Simulation summary

Calculations on C1 Se1 Sn1 Zn1 [I212121, orthorhombic] (+1.5% uniaxial strain along [010], other dimensions held) with GGA-PBE (remark: doubtful: the gap is so narrow that the bands may be crossed or inverted) yield a calculated minimum direct band gap of 0.040 eV.